| Formula | Space group | System | Method | Remark | Result | experiment |
|---|---|---|---|---|---|---|
| CoCu | P-6m2 | (11-20) surface plane, 3.7 Å thin film | GGA-PBEsol | - | D(E) averaged from about 0.2 eV below to about 0.2 eV above E_F 1.089 states/eV per atom; spin polarisation near the Fermi level -64.13 %; highest spin moment of any atom 1.898 μB | - |
| zinc blende cadmium oxide | - | (110) surface plane, 7.2 Å thin film | PET-OMAD-S (machine-learned potential) | - | surface formation energy 0.82 J/m² | CdO (Fm-3m): mean surface energy 0.5 J/m² (rough surface enthalpy from heat of dissolution of powder, heat of solution calorimetry) |
| NaBi4O6I | P6/mmm | - | GGA-PBEsol | - | volume per atom 24.9 Å³ per atom | - |
| In5Ga2AlP8 | Pm | - | GGA-PBEsol | - | calculated band gap 0.86 eV | - |
| BaCdPF | P4/nmm | (100) surface plane, 8.7 Å thin film | GGA-PBE | - | calculated E_g^dir 1.138 eV | - |
| PdNiAl3 | P3m1 | (11-20) surface plane, 8.1 Å thin film | DFT-LDA | - | surface formation energy 1.76 J/m² | - |
| ordered Sn0.5Si0.5O2 | C2221 | - | GGA-PBEsol | - | unit-cell parameter a 7.208 Å; lattice parameter b 7.238 Å; c 7.476 Å | - |
| RuCoGeSi | P21 | - | MACE-MPA-0 (machine-learned potential) | - | volume per atom 12.9 Å³ per atom | - |
| Ir4Ni3PdGe3Si5 | Pm | - | GGA-PBE | doubtful: it includes the strain energy of another functional's geometry | ΔH_mix relative to Ir4Ni4Ge3Si5 (Pm) and Ir4Pd4Ge3Si5 (Pm) 4.586 meV/atom | - |
| CsI3 (cesium triiodide) | Pnma | (001) surface plane, 5.0 Å thin film | GGA-PBEsol | - | valence band maximum below the vacuum level 6.05 eV | - |
| 4H-germanium | P63/mmc | (0001) surface plane, slab thickness 20.0 Å, H-passivated | GGA-PBEsol | doubtful: the gap is so narrow that the bands may be crossed or inverted | calculated band gap 0.08 eV | - |
| FeB-type titanium monosilicide | - | (001) surface plane, 12.3 Å thin film | DFT-LDA | - | calculated band gap 0.00 eV | bulk TiSi (Pnma): band gap 0 eV (metallic, no gap) |
| LaNbO4 | I41/a | (001) surface, 5.9 Å film | GGA-PBE | - | valence band maximum below the vacuum level 6.82 eV | - |
| HfTi2N3 | I4/mmm | (110) surface plane, 6.5 Å thin film | GGA-PBEsol | doubtful: it includes the strain energy of another functional's geometry | surface formation energy 1.66 J/m² | - |
| PdAuSn2 | P-3m1 | - | PET-MAD-S 1.6 (machine-learned potential) | - | ΔH_f -0.30 eV atom⁻¹ | - |
| CoAl | - | (001) film, about 12 Å thick (on the ordered crystal's own axes), with Ag for the outermost Al | optB86b-vdW | - | magnetic moment per atom 0.33 μ_B/atom | - |